Relaxed structures from a DFT study of interstitial O near the interface of amorphous HfO2 on amorphous SiO2

They can include metastable forms and reference structures, such as a clean host or a free molecule. Learned potentials proposed many of the starting structures, and made any amorphous part.

A periodic cell (Hf40O151Si35), relaxed in r2SCAN:
226
Lattice="11 0 0 0 11 0 0 0 24.3671" pbc="T T T"
O 7.035 3.739 0.061
Hf 8.072 7.383 0.135
Si 7.965 2.403 0.181
Hf 3.338 10.795 0.225
O 1.208 3.282 0.561
O 0.827 8.771 0.59
O 6.987 1.303 0.925
Hf 4.361 7.667 0.879
O 9.277 2.822 1.081
Hf 10.594 4.627 1.149
O 1.648 0.298 1.225
O 6.275 8.034 1.184
O 9.083 8.746 1.373
Hf 10.812 10.45 1.397
O 8.738 5.868 1.493
Hf 7.256 10.096 1.465
O 4.004 0.938 1.873
O 3.493 9.345 1.897
O 8.971 0.163 1.97
Hf 2.211 2.098 2.056
O 0.654 5.881 2.275
O 3.474 6.753 2.448
O 4.204 3.464 2.537
Hf 5.641 1.986 2.704
O 0.115 1.355 2.845
O 5.892 10.78 2.926
O 7.348 3.044 3.026
O 0.212 9.171 3.012
Hf 9.209 1.892 3.097
O 9.828 4.12 3.212
Hf 7.924 5.019 3.23
Hf 1.655 7.683 3.226
O 7.545 9.045 3.248
O 1.47 3.416 3.401
Hf 9.372 8.264 3.369
Hf 3.81 10.52 3.538
Hf 4.094 5.209 3.621
O 6.046 5.697 3.582
O 2.466 0.959 3.873
Hf 0.406 4.997 4.298
O 8.495 6.639 4.34
O 8.158 0.576 4.363
O 10.981 7.139 4.412
O 2.207 5.98 4.534
O 2.773 8.788 4.479
O 5.077 1.534 4.553
Hf 6.76 9.944 4.856
Hf 1.126 1.955 4.985
O 10.016 2.302 5.153
O 3.736 3.87 5.249
O 4.785 10.085 5.224
O 9.21 9.092 5.283
O 5.223 3.981 5.444
O 7.713 4.409 5.432
O 6.176 8.039 5.51
O 4.383 6.304 5.556
O 0.295 0.135 5.672
O 1.333 3.877 5.797
Hf 6.446 6.05 5.806
O 10.236 5.28 6.025
Hf 9.213 0.322 6.053
Hf 4.141 8.353 6.132
Hf 9.798 7.27 6.172
Hf 4.506 2.165 6.378
O 2.458 1.64 6.596
Hf 9.142 3.593 6.583
Hf 2.705 5.205 6.619
O 7.324 10.607 6.702
O 8.407 1.807 7.144
O 8.058 6.713 7.056
O 0.436 8.02 7.131
Hf 0.826 10.052 7.218
O 2.778 9.711 7.353
O 4.913 0.521 7.508
O 3.157 7.032 7.498
O 5.98 2.79 7.712
O 9.813 10.303 7.759
O 3.475 3.707 7.871
O 5.082 8.736 7.912
O 0.021 3.052 7.971
O 1.249 5.511 8.044
O 5.833 5.74 8.024
Hf 6.815 0.91 8.229
Hf 1.843 2.227 8.481
O 8.812 4.221 8.49
O 0.902 0.457 8.676
Hf 1.655 7.422 8.817
Hf 7.801 6.016 8.947
Hf 4.028 10.323 8.941
Hf 10.818 4.606 9.246
Hf 5.119 3.961 9.263
O 9.786 6.468 9.291
Hf 4.891 7.349 9.338
O 3.365 1.29 9.476
O 0.417 8.937 9.602
O 6.102 10.422 9.599
O 8.444 1.099 9.651
O 3.18 8.48 9.684
Hf 10.104 10.772 9.731
O 6.929 7.571 9.808
O 3.809 5.753 9.924
O 5.967 2.175 10.146
O 6.869 4.61 10.177
O 1.395 3.518 10.251
O 1.078 6.268 10.513
Hf 7.968 2.884 10.579
O 9.054 9.248 10.656
O 9.846 3.676 10.893
Hf 10.4 7.658 10.918
O 3.985 3.616 11.023
Hf 7.051 9.329 11.005
O 10.845 0.876 11.139
O 3.891 10.568 11.25
O 5.12 8.303 11.292
Hf 4.22 1.643 11.4
Hf 2.595 5.05 11.453
Hf 0.286 2.592 11.884
O 8.982 6.624 11.942
Si 4.173 9.285 12.194
O 7.331 10.875 12.166
O 2.371 1.866 12.329
O 7.853 2.421 12.447
O 0.344 7.935 12.592
O 5.425 1.544 12.943
O 1.036 4.343 12.956
O 3.486 5.897 13.001
O 7.264 8.202 13
O 2.92 8.681 13.012
Si 6.995 1.174 13.057
Si 8.399 7.055 13.362
O 5.208 9.729 13.399
Si 1.853 1.423 13.835
O 0.326 1.912 13.773
O 1.972 10.851 14.007
Si 0.061 7.624 14.141
O 7.71 5.866 14.204
Si 6.156 8.668 14.158
O 9.65 4.162 14.257
O 9.458 7.807 14.341
Si 0.248 4.567 14.408
Si 4.32 6.034 14.372
O 5.353 7.304 14.416
Si 2.313 9.344 14.378
O 7.452 0.905 14.584
O 5.074 4.609 14.601
O 0.437 6.148 14.634
O 2.805 2.171 14.883
O 0.987 8.648 14.967
Si 8.416 4.752 15.157
O 7.031 9.382 15.317
O 3.418 9.307 15.555
O 3.465 6.283 15.745
O 7.23 3.8 15.756
O 0.716 3.89 15.798
Si 7.663 10.848 15.763
Si 5.611 3.909 15.969
O 4.95 2.455 16.275
O 9.211 10.896 16.27
Si 3.398 2.01 16.376
O 9.162 5.428 16.419
O 0.303 1.45 16.845
O 3.093 0.522 16.898
Si 3.366 9.951 17.036
O 6.835 0.293 17.068
Si 0.895 2.963 17.105
O 5.077 4.829 17.215
Si 4.204 6.21 17.197
O 2.499 2.936 17.36
O 5.317 7.363 17.435
Si 10.01 0.67 17.461
O 4.77 9.846 17.741
Si 8.949 5.732 17.984
O 2.359 9.094 17.96
O 9.148 1.829 18.235
O 7.629 6.574 18.183
Si 6.172 10.39 18.21
O 3.097 6.499 18.344
O 0.16 3.493 18.456
O 10.208 6.573 18.523
Si 6.448 7.538 18.582
O 7.023 9.055 18.556
O 10.389 10.606 18.626
O 8.718 4.362 18.799
Si 2.605 7.9 19.039
Si 9.694 3.118 19.068
O 5.967 0.287 19.515
O 1.228 7.629 19.77
Si 10.686 7.251 19.902
O 5.911 7.127 20.058
Si 9.893 10.224 20.127
O 3.664 8.408 20.171
O 9.876 8.615 20.247
O 8.411 10.782 20.436
Si 7.015 0.543 20.696
O 9.689 2.87 20.683
O 7.211 2.13 20.793
O 10.504 6.18 21.109
Si 4.731 7.582 21.074
O 10.894 10.92 21.196
Si 8.367 2.879 21.632
O 3.93 6.317 21.687
O 6.328 0.014 22.049
O 7.831 4.355 21.993
O 5.415 8.527 22.223
Si 0.429 0.365 22.648
O 1.005 1.9 22.593
O 5.214 4.272 22.643
Si 10.686 6.598 22.668
O 1.056 7.526 22.651
O 2.605 4.154 22.785
Si 3.888 5.186 22.864
O 8.53 2.071 23.046
Si 6.153 9.747 23.002
O 1.729 10.314 22.953
Si 6.703 4.673 23.127
O 9.449 7.484 23.135
Si 1.987 2.833 23.507
O 6.803 6.207 23.526
Si 1.595 8.719 23.564
O 10.777 5.346 23.699
O 3.199 8.67 23.849
O 7.532 9.362 23.757
O 10.448 0.077 23.87
O 3.127 1.831 24.09
O 3.959 5.977 24.266
O 5.293 10.257 24.302

A periodic cell (Hf40O151Si35), relaxed in r2SCAN:
226
Lattice="11 0 0 0 11 0 0 0 24.3671" pbc="T T T"
O 7.027 3.717 0.087
Hf 8.065 7.385 0.066
Si 7.954 2.36 0.166
Hf 3.344 10.753 0.176
O 1.25 3.219 0.532
O 0.798 8.724 0.556
O 6.971 1.252 0.884
Hf 4.344 7.583 0.896
O 9.287 2.792 1.033
Hf 10.634 4.567 1.068
O 1.677 0.221 1.215
O 6.266 8.004 1.208
O 8.775 5.752 1.257
O 9.02 8.664 1.405
Hf 10.819 10.42 1.384
Hf 7.236 10.061 1.472
O 3.967 0.883 1.845
O 8.963 0.128 1.942
O 3.479 9.252 1.855
Hf 2.185 2.047 2.072
O 0.616 5.831 2.268
O 4.118 3.353 2.523
O 3.412 6.681 2.451
O 0.125 1.296 2.722
Hf 5.617 1.94 2.672
O 7.359 2.964 2.914
Hf 7.882 4.922 2.869
O 5.825 10.79 2.906
O 0.186 9.112 2.993
Hf 9.246 1.854 3.081
O 9.769 4.096 3.161
Hf 1.618 7.601 3.219
O 7.561 9.158 3.321
O 1.435 3.373 3.434
O 5.987 5.501 3.385
Hf 9.336 8.257 3.41
Hf 3.708 10.423 3.478
Hf 4.013 5.087 3.657
O 2.506 0.96 3.894
O 8.303 6.559 4.066
Hf 0.325 4.957 4.289
O 8.211 0.57 4.359
O 10.895 7.085 4.438
O 2.747 8.728 4.438
O 5.369 1.678 4.624
O 2.147 5.946 4.556
Hf 6.652 10.125 4.836
Hf 1.232 1.968 5.074
O 10.102 2.232 5.113
O 4.667 10.168 5.186
O 3.713 3.858 5.273
O 7.69 4.284 5.413
Hf 6.62 6.226 5.395
O 6.136 8.197 5.392
O 9.295 9.016 5.352
O 4.495 6.294 5.469
O 0.385 0.125 5.74
O 6.247 4.22 5.748
O 1.158 3.897 5.862
O 10.054 5.282 5.938
Hf 9.282 0.253 6.033
Hf 4.15 8.354 6.108
Hf 4.646 2.382 6.344
Hf 9.87 7.279 6.303
O 2.554 1.748 6.645
Hf 2.715 5.177 6.569
Hf 9.428 3.474 6.71
O 7.36 10.59 6.683
O 7.967 6.71 6.963
O 8.458 1.777 7.097
O 0.507 7.995 7.191
O 2.858 9.807 7.239
Hf 0.901 10.022 7.296
O 4.971 0.61 7.445
O 3.115 7.035 7.412
O 6.052 2.796 7.833
O 9.852 10.32 7.787
O 3.526 3.787 7.94
O 5.1 8.727 7.884
O 10.995 3.018 8.034
O 1.232 5.469 8.053
Hf 6.873 0.886 8.196
O 8.845 4.287 8.449
O 5.662 5.765 8.396
Hf 1.915 2.281 8.53
O 0.995 0.469 8.719
Hf 7.716 6.019 8.895
Hf 1.759 7.335 8.94
Hf 4.066 10.423 8.856
O 9.717 6.545 9.193
Hf 5.183 3.933 9.297
Hf 10.789 4.679 9.306
Hf 4.878 7.437 9.388
O 3.436 1.383 9.494
O 6.121 10.439 9.548
O 8.473 1.102 9.648
O 3.177 8.676 9.595
O 0.445 8.906 9.616
O 6.947 7.616 9.821
Hf 10.151 10.798 9.752
O 3.383 6.146 10.012
O 6.97 4.572 10.212
O 5.981 2.185 10.285
O 1.391 3.538 10.281
O 0.863 6.185 10.544
Hf 7.973 2.846 10.659
O 9.057 9.32 10.678
O 9.834 3.695 10.915
Hf 10.331 7.67 10.881
O 3.996 3.772 11.008
Hf 7.051 9.376 10.997
O 10.85 0.91 11.172
O 5.108 8.392 11.312
O 3.951 10.687 11.297
Hf 4.237 1.74 11.459
Hf 2.524 5.108 11.51
Hf 0.28 2.634 11.91
O 8.909 6.646 11.901
Si 4.178 9.385 12.222
O 7.239 10.923 12.175
O 2.373 1.968 12.36
O 7.868 2.427 12.537
O 0.323 7.882 12.551
O 5.4 1.631 13.033
O 1 4.389 12.993
O 7.223 8.233 13.002
O 2.888 8.758 12.967
Si 6.958 1.203 13.118
O 3.447 5.936 13.057
Si 8.35 7.066 13.332
O 5.178 9.764 13.477
O 0.322 1.953 13.8
Si 1.854 1.488 13.858
O 1.991 10.917 14.001
Si 0.028 7.636 14.107
O 7.674 5.87 14.175
Si 6.139 8.686 14.19
O 9.635 4.188 14.275
O 9.424 7.812 14.298
Si 2.27 9.391 14.342
Si 0.225 4.606 14.45
Si 4.298 6.057 14.414
O 5.339 7.322 14.458
O 7.426 0.89 14.628
O 5.048 4.626 14.631
O 0.415 6.189 14.681
O 2.801 2.225 14.915
O 0.92 8.717 14.895
Si 8.384 4.776 15.148
O 7.043 9.371 15.348
O 3.349 9.299 15.537
O 7.214 3.816 15.761
O 0.699 3.921 15.835
O 3.449 6.294 15.792
Si 7.692 10.83 15.79
Si 5.597 3.915 15.988
O 9.257 10.896 16.24
O 4.956 2.452 16.3
Si 3.398 2.022 16.4
O 9.12 5.477 16.402
O 3.082 0.529 16.897
O 0.324 1.46 16.857
Si 3.367 9.957 17.007
O 6.932 0.273 17.137
Si 0.902 2.977 17.128
O 5.061 4.821 17.245
Si 4.184 6.199 17.24
O 2.505 2.951 17.388
Si 10.025 0.672 17.451
O 5.296 7.347 17.497
O 4.82 9.857 17.607
Si 8.948 5.744 17.974
O 2.402 9.108 17.98
O 9.159 1.833 18.219
O 7.635 6.582 18.223
Si 6.172 10.375 18.219
O 3.069 6.487 18.382
O 0.17 3.492 18.485
O 10.224 6.577 18.488
Si 6.434 7.513 18.634
O 6.981 9.036 18.634
O 10.377 10.598 18.616
O 8.727 4.365 18.776
Si 9.693 3.118 19.063
Si 2.606 7.908 19.055
O 5.907 0.269 19.519
O 1.206 7.691 19.766
Si 10.677 7.259 19.872
O 5.907 7.065 20.101
Si 9.859 10.209 20.107
O 3.675 8.391 20.189
O 9.823 8.597 20.221
O 8.382 10.792 20.407
Si 6.978 0.538 20.682
O 9.66 2.863 20.676
O 7.172 2.127 20.775
O 10.517 6.161 21.06
Si 4.725 7.548 21.099
O 10.866 10.875 21.189
Si 8.336 2.863 21.618
O 3.916 6.288 21.706
O 6.316 0 22.044
O 7.819 4.34 22.012
O 5.418 8.505 22.231
Si 0.421 0.317 22.632
O 0.986 1.854 22.567
O 5.207 4.227 22.645
Si 10.719 6.548 22.622
O 1.073 7.488 22.615
O 2.604 4.094 22.744
Si 3.874 5.134 22.86
O 1.724 10.265 22.931
O 8.492 2.038 23.022
Si 6.151 9.733 22.997
Si 6.685 4.648 23.141
O 9.47 7.413 23.105
Si 2.007 2.763 23.461
O 6.75 6.186 23.537
Si 1.598 8.671 23.549
O 10.856 5.283 23.63
O 7.539 9.344 23.74
O 3.202 8.609 23.836
O 10.446 0.043 23.861
O 3.153 1.74 23.977
O 3.925 5.898 24.276
O 5.306 10.228 24.308

A periodic cell (Hf40O151Si35), relaxed in r2SCAN:
226
Lattice="11 0 0 0 11 0 0 0 24.3671" pbc="T T T"
O 7.041 3.683 0.067
Hf 8.023 7.361 0.124
Si 8.003 2.364 0.171
Hf 3.284 10.759 0.235
O 0.78 8.682 0.489
O 1.203 3.282 0.558
O 7.036 1.235 0.891
Hf 4.316 7.603 0.887
O 9.323 2.794 1.055
Hf 10.598 4.643 1.124
O 6.235 8.027 1.219
O 1.569 0.27 1.275
Hf 10.794 10.306 1.272
O 8.719 5.791 1.383
O 9.03 8.708 1.392
Hf 7.268 10.103 1.474
O 3.956 0.876 1.863
O 3.423 9.286 1.861
O 9.066 0.151 1.97
Hf 2.229 2.129 2.075
O 0.593 5.913 2.289
O 3.351 6.71 2.409
O 4.158 3.336 2.454
Hf 5.647 1.953 2.683
O 7.395 2.966 2.919
O 5.832 10.818 2.91
O 0.232 1.584 2.993
O 0.197 9.128 2.965
Hf 9.28 1.904 3.09
Hf 7.874 4.932 3.083
O 9.819 4.133 3.192
Hf 1.623 7.642 3.246
O 7.555 9.19 3.302
O 1.669 3.595 3.406
O 5.937 5.427 3.432
Hf 9.338 8.307 3.424
Hf 3.692 10.469 3.497
Hf 3.889 5.069 3.589
O 2.564 1.052 3.935
O 8.306 6.659 4.186
Hf 0.357 5.016 4.337
O 8.222 0.617 4.362
O 10.875 7.122 4.449
O 2.704 8.831 4.467
O 5.394 1.722 4.638
O 2.135 6.011 4.582
Hf 6.682 10.168 4.84
Hf 1.133 2.034 4.998
O 4.431 6.528 5.114
O 9.99 2.396 5.197
O 4.682 10.206 5.2
O 3.943 3.958 5.315
O 7.598 4.429 5.303
O 9.256 9.078 5.337
Hf 6.49 6.292 5.402
O 6.221 8.269 5.479
O 0.293 0.216 5.678
O 1.296 3.915 5.827
O 10.153 5.299 6.043
Hf 9.216 0.409 6.094
Hf 4.157 8.392 6.099
Hf 4.482 2.246 6.345
Hf 9.78 7.306 6.259
Hf 8.964 3.681 6.51
O 2.469 1.671 6.606
Hf 2.805 5.184 6.58
O 7.317 10.688 6.701
O 5.248 5.8 7.044
O 7.961 6.676 7.046
O 8.373 1.873 7.169
O 0.403 8.062 7.152
Hf 0.846 10.09 7.194
O 2.99 7.104 7.252
O 2.796 9.756 7.335
O 4.897 0.563 7.528
O 5.94 2.872 7.653
O 9.829 10.356 7.757
O 5.051 8.661 7.943
O 0.052 3.006 8.042
O 3.449 3.678 7.96
O 1.302 5.481 8.05
Hf 6.785 0.966 8.237
O 5.827 5.654 8.364
Hf 1.867 2.241 8.5
O 8.821 4.25 8.476
O 0.958 0.428 8.692
Hf 1.664 7.406 8.758
Hf 4.022 10.346 8.926
Hf 7.881 6.047 8.984
Hf 10.85 4.598 9.209
O 9.841 6.528 9.197
Hf 5.079 3.89 9.344
O 3.382 1.3 9.534
Hf 4.896 7.398 9.487
O 0.436 8.94 9.601
O 6.094 10.418 9.585
O 8.441 1.101 9.655
O 3.165 8.478 9.664
Hf 10.136 10.794 9.726
O 3.749 5.795 9.928
O 6.952 7.59 9.852
O 5.974 2.165 10.132
O 6.89 4.61 10.207
O 1.405 3.538 10.295
O 1.06 6.272 10.507
Hf 7.992 2.899 10.585
O 9.084 9.28 10.659
O 9.846 3.717 10.892
Hf 10.449 7.675 10.9
Hf 7.089 9.369 10.992
O 10.844 0.917 11.137
O 3.977 3.63 11.098
O 3.887 10.574 11.292
O 5.12 8.337 11.354
Hf 4.173 1.639 11.459
Hf 2.567 5.082 11.467
Hf 0.271 2.629 11.895
O 8.972 6.639 11.857
O 7.316 10.891 12.183
Si 4.177 9.32 12.261
O 2.343 1.847 12.366
O 7.862 2.433 12.453
O 0.36 7.912 12.598
O 5.428 1.569 12.961
O 1.048 4.357 12.978
O 3.482 5.945 13.001
O 7.264 8.211 12.973
Si 6.996 1.196 13.07
O 2.91 8.713 13.052
Si 8.388 7.038 13.289
O 5.21 9.75 13.465
O 0.293 1.95 13.793
Si 1.804 1.424 13.87
O 7.697 5.831 14.104
Si 0.048 7.604 14.143
O 1.884 10.851 14.051
Si 6.184 8.671 14.163
O 9.655 4.162 14.253
O 9.439 7.766 14.295
Si 0.25 4.563 14.427
Si 4.322 6.056 14.369
O 5.38 7.309 14.426
Si 2.268 9.352 14.412
O 7.452 0.919 14.594
O 5.053 4.616 14.586
O 0.436 6.143 14.662
O 2.783 2.15 14.909
O 0.946 8.637 14.986
Si 8.397 4.759 15.11
O 7.082 9.375 15.31
O 3.375 9.324 15.582
O 7.22 3.803 15.716
O 3.473 6.306 15.746
O 0.709 3.895 15.823
Si 7.691 10.848 15.755
Si 5.604 3.911 15.945
O 9.247 10.909 16.231
O 4.956 2.453 16.256
Si 3.406 2.01 16.392
O 9.101 5.482 16.37
O 0.34 1.445 16.849
O 3.115 0.535 16.951
O 6.876 0.274 17.075
Si 0.917 2.963 17.12
Si 3.369 9.96 17.064
O 5.078 4.825 17.199
Si 4.216 6.213 17.193
Si 10.039 0.66 17.439
O 2.521 2.955 17.37
O 5.341 7.351 17.437
O 4.798 9.828 17.717
Si 8.941 5.723 17.951
O 2.372 9.108 18.002
O 9.178 1.806 18.229
O 7.635 6.555 18.242
Si 6.192 10.374 18.206
O 3.114 6.501 18.345
O 0.184 3.479 18.475
O 10.216 6.548 18.478
Si 6.452 7.527 18.601
O 7.035 9.039 18.573
O 10.396 10.566 18.58
O 8.728 4.332 18.732
Si 9.707 3.106 19.055
Si 2.603 7.888 19.053
O 5.976 0.275 19.507
O 1.214 7.589 19.75
Si 10.669 7.223 19.867
O 5.894 7.116 20.067
Si 9.902 10.2 20.084
O 3.64 8.385 20.209
O 9.865 8.592 20.21
O 8.433 10.782 20.415
Si 7.03 0.527 20.686
O 9.686 2.882 20.671
O 7.215 2.115 20.789
O 10.448 6.157 21.073
Si 4.721 7.556 21.094
O 10.934 10.893 21.128
Si 8.37 2.871 21.624
O 3.936 6.276 21.698
O 7.821 4.339 22.004
O 6.349 10.986 22.035
O 5.412 8.502 22.235
Si 0.427 0.329 22.595
O 0.977 1.872 22.589
Si 10.655 6.578 22.629
O 1.022 7.513 22.551
O 5.206 4.212 22.652
O 2.596 4.105 22.765
Si 3.881 5.132 22.863
O 1.731 10.285 22.931
O 8.556 2.054 23.028
Si 6.125 9.742 23.006
Si 6.689 4.628 23.141
O 9.413 7.445 23.13
Si 1.961 2.803 23.506
O 6.753 6.164 23.548
Si 1.596 8.667 23.488
O 10.805 5.338 23.665
O 3.182 8.601 23.822
O 7.495 9.353 23.784
O 10.414 10.997 23.779
O 3.08 1.787 24.098
O 3.94 5.91 24.271
O 5.235 10.269 24.27

A periodic cell (Hf40O151Si35), relaxed in r2SCAN:
226
Lattice="11 0 0 0 11 0 0 0 24.3671" pbc="T T T"
O 7.035 3.74 0.062
Hf 8.071 7.385 0.136
Si 7.964 2.405 0.182
Hf 3.337 10.797 0.226
O 1.207 3.284 0.563
O 0.827 8.773 0.592
O 6.986 1.304 0.926
Hf 4.36 7.669 0.879
O 9.276 2.824 1.082
Hf 10.593 4.628 1.15
O 1.648 0.3 1.226
O 6.274 8.036 1.185
O 9.082 8.747 1.374
Hf 10.812 10.452 1.399
O 8.737 5.869 1.494
Hf 7.256 10.097 1.466
O 4.004 0.94 1.874
O 3.491 9.346 1.898
O 8.971 0.164 1.972
Hf 2.211 2.1 2.058
O 0.653 5.883 2.276
O 3.473 6.755 2.448
O 4.203 3.465 2.539
Hf 5.641 1.987 2.706
O 0.115 1.356 2.846
O 5.89 10.781 2.928
O 7.347 3.046 3.027
O 0.211 9.174 3.014
Hf 9.209 1.894 3.098
O 9.827 4.122 3.213
Hf 7.923 5.021 3.23
Hf 1.654 7.685 3.226
O 7.544 9.047 3.25
O 1.469 3.418 3.402
Hf 9.371 8.267 3.37
Hf 3.808 10.521 3.539
Hf 4.093 5.211 3.622
O 6.044 5.699 3.584
O 2.466 0.961 3.874
Hf 0.406 4.999 4.298
O 8.493 6.641 4.341
O 8.157 0.578 4.365
O 10.98 7.141 4.413
O 2.207 5.982 4.534
O 2.772 8.789 4.48
O 5.079 1.537 4.555
Hf 6.758 9.947 4.857
Hf 1.125 1.957 4.986
O 10.016 2.304 5.154
O 4.783 10.087 5.225
O 3.735 3.872 5.251
O 9.21 9.095 5.285
O 5.223 3.983 5.447
O 7.712 4.41 5.433
O 6.175 8.042 5.511
O 4.382 6.306 5.556
O 0.295 0.137 5.674
O 1.333 3.879 5.798
Hf 6.445 6.052 5.806
O 10.236 5.282 6.026
Hf 9.212 0.324 6.054
Hf 4.14 8.355 6.133
Hf 9.798 7.272 6.173
Hf 4.506 2.167 6.38
O 2.457 1.642 6.598
Hf 9.141 3.595 6.584
Hf 2.704 5.207 6.621
O 7.323 10.609 6.703
O 8.407 1.809 7.145
O 8.057 6.716 7.057
O 0.435 8.022 7.133
Hf 0.825 10.054 7.22
O 2.777 9.713 7.354
O 4.912 0.523 7.51
O 3.157 7.034 7.5
O 5.979 2.792 7.715
O 9.812 10.306 7.76
O 3.475 3.709 7.872
O 5.081 8.739 7.913
O 0.021 3.054 7.972
O 1.248 5.514 8.045
O 5.832 5.742 8.025
Hf 6.815 0.912 8.23
Hf 1.843 2.229 8.483
O 8.812 4.223 8.491
O 0.902 0.459 8.678
Hf 1.654 7.425 8.818
Hf 7.8 6.018 8.947
Hf 4.027 10.326 8.942
Hf 10.817 4.608 9.247
Hf 5.118 3.962 9.265
O 9.786 6.47 9.292
Hf 4.89 7.351 9.339
O 3.364 1.292 9.477
O 0.416 8.939 9.604
O 6.102 10.424 9.6
O 8.444 1.101 9.652
O 3.179 8.483 9.685
Hf 10.104 10.774 9.732
O 6.929 7.572 9.809
O 3.809 5.755 9.926
O 5.966 2.177 10.149
O 6.868 4.612 10.178
O 1.395 3.52 10.252
O 1.077 6.27 10.514
Hf 7.967 2.886 10.581
O 9.053 9.25 10.658
O 9.845 3.679 10.894
Hf 10.399 7.66 10.919
O 3.984 3.618 11.025
Hf 7.05 9.331 11.007
O 10.844 0.879 11.14
O 5.119 8.305 11.293
O 3.891 10.57 11.251
Hf 4.22 1.645 11.402
Hf 2.595 5.052 11.455
Hf 0.286 2.595 11.885
O 8.981 6.626 11.942
Si 4.173 9.287 12.195
O 7.331 10.877 12.168
O 2.37 1.867 12.331
O 7.853 2.423 12.449
O 0.343 7.936 12.593
O 5.424 1.546 12.945
O 1.036 4.345 12.957
O 3.486 5.9 13.004
O 7.263 8.203 13.002
O 2.918 8.684 13.012
Si 6.994 1.176 13.059
Si 8.398 7.055 13.363
O 5.208 9.729 13.4
Si 1.852 1.424 13.837
O 0.325 1.916 13.774
O 1.967 10.852 14.007
Si 0.06 7.624 14.143
O 7.709 5.866 14.204
Si 6.155 8.669 14.161
O 9.65 4.163 14.258
O 9.457 7.807 14.342
Si 0.248 4.568 14.409
Si 4.32 6.035 14.374
O 5.353 7.306 14.42
Si 2.31 9.346 14.378
O 7.452 0.907 14.586
O 5.074 4.61 14.603
O 0.436 6.149 14.636
O 2.805 2.171 14.885
O 0.985 8.649 14.968
Si 8.416 4.752 15.158
O 7.031 9.384 15.319
O 3.416 9.309 15.554
O 3.464 6.284 15.748
O 7.23 3.802 15.758
O 0.716 3.892 15.799
Si 7.665 10.849 15.764
Si 5.611 3.91 15.97
O 4.95 2.455 16.277
O 9.214 10.897 16.269
Si 3.398 2.01 16.378
O 9.162 5.429 16.42
O 0.304 1.451 16.847
O 3.091 0.523 16.901
Si 3.367 9.953 17.035
O 6.841 0.294 17.073
Si 0.896 2.965 17.106
O 5.076 4.829 17.217
Si 4.202 6.21 17.199
O 2.5 2.939 17.361
O 5.313 7.363 17.441
Si 10.011 0.672 17.462
O 4.774 9.848 17.734
Si 8.949 5.734 17.985
O 2.362 9.094 17.961
O 9.148 1.831 18.235
O 7.627 6.574 18.182
Si 6.173 10.39 18.211
O 3.094 6.496 18.347
O 0.16 3.494 18.458
O 10.207 6.576 18.524
Si 6.447 7.537 18.585
O 7.021 9.054 18.561
O 10.389 10.607 18.627
O 8.719 4.364 18.8
Si 2.605 7.9 19.04
Si 9.694 3.12 19.069
O 5.964 0.286 19.516
O 1.227 7.633 19.771
Si 10.685 7.253 19.903
O 5.913 7.125 20.062
Si 9.892 10.226 20.128
O 3.667 8.408 20.17
O 9.874 8.617 20.249
O 8.409 10.784 20.435
Si 7.013 0.544 20.697
O 9.688 2.87 20.684
O 7.209 2.131 20.793
O 10.505 6.182 21.11
Si 4.732 7.582 21.076
O 10.892 10.921 21.198
Si 8.366 2.879 21.633
O 3.929 6.318 21.689
O 6.327 0.015 22.05
O 7.83 4.356 21.994
O 5.414 8.528 22.225
Si 0.427 0.367 22.65
O 1.004 1.901 22.595
O 5.214 4.274 22.644
Si 10.686 6.599 22.669
O 1.055 7.528 22.652
O 2.604 4.156 22.787
Si 3.888 5.187 22.866
O 8.528 2.071 23.046
Si 6.153 9.749 23.003
O 1.728 10.316 22.954
Si 6.703 4.674 23.128
O 9.449 7.485 23.136
Si 1.986 2.834 23.508
O 6.802 6.208 23.527
Si 1.595 8.721 23.566
O 10.776 5.347 23.7
O 3.199 8.672 23.85
O 7.531 9.364 23.759
O 10.447 0.079 23.872
O 3.126 1.833 24.09
O 3.959 5.978 24.268
O 5.292 10.258 24.303
